Simulation summary

At the r²SCAN+rVV10 level, WTiGe2 (space group Pmm2) shows a mean density of states in a window of roughly ±0.2 eV centred on E_F of 0.386 states/eV per atom and a mean Fermi speed of 6.212 10⁵ m/s. According to EAM (force field), NiCuAl (space group P3m1) (remark: doubtful: it relaxed to a cell whose proportions differ from the given one's by over 8%) has an elastic stiffness constant C44 of 20.82 GPa, a Poisson's ratio (Hill) of 0.336, a polycrystalline longitudinal sound velocity of 3.979 km s⁻¹, a v_t (polycrystal) of 1.978 km s⁻¹ and a Θ_D (elastic) of 280.3 K. At the optB88-vdW level, TaP (space group P-6m2) shows a V/N of 16.0 Å³/atom. At the SevenNet-l3i5 (machine-learned potential) level, Ga7N2As5 (space group R3m) shows a V/N of 20.0 Å³/atom. At the DFT-PBEsol level, Sc2In2AlN5 (space group C2/m) shows an electron band mass of 0.51 m0. According to hybrid DFT (HSE06), B4Al2P5As (space group Pmm2) has a computed minimum direct energy gap of 0.713 eV. At the PET-MAD-S 1.6 (machine-learned potential) level, Hf5CN4 (space group R-3m) (-2.4% biaxial strain parallel to (0001)) shows an E(ε) − E(0) of 17.31 meV atom⁻¹ and a direction-averaged in-plane stress σ_ip (positive for tension) of -10.06 GPa. According to DFT (r2SCAN), In2AsSb (space group P-4m2) (-0.75% biaxial strain in the (100) plane) has a lattice parameter c of 6.291 Å, a density ρ of 5.616 g/cc, a mean nearest-neighbour distance of 2.705 Å, a shortest As–neighbor distance in the first coordination shell of 2.671 Å, a longest As bond length in the first coordination shell of 2.680 Å and a (100) out-of-plane strain of 0.562 %. At the DFT (LDA) level, Ti2TaPd3Si3 (space group Amm2) (applied [010]–[100] shear of +3%) shows a mean density of states in a window of roughly ±0.2 eV centred on E_F of 0.502 states/eV per atom. At the DFT (r2SCAN) level, Hf2ZrSnO8 (space group I-42m) shows an electron band mass of 0.92 m0. According to PET-OMAD-S (machine-learned potential), In4Ga2P3Sb3 (space group P3m1) has a frequency of the lowest Γ-point optical mode (negative values denote imaginary frequencies) of 25.65 cm-1. In experiments on unstrained AlSb (zincblende, F-43m), the smallest direct gap is 2.22 eV. According to GW (G₀W₀@LDA), B3 AlSb (+3% biaxial strain parallel to (001)) has a computed minimum direct energy gap of 1.726 eV. At the DFT-PBE level, CsCd4As3 (space group P4/mmm) shows a frequency of the lowest Γ-point optical mode (negative values denote imaginary frequencies) of 35.14 cm-1. According to MACE-MPA-0 (machine-learned potential), Ge3ZrO8 (space group I-42m) has a heat of formation of -2.08 eV per atom. According to DFT-PBEsol, LaTaP2Cl2 (space group R-3m) has a V/N of 22.1 Å³/atom. At the PBEsol+D3(BJ) level, Cd2SSe (space group P3m1) shows a heat of formation of -0.56 eV per atom.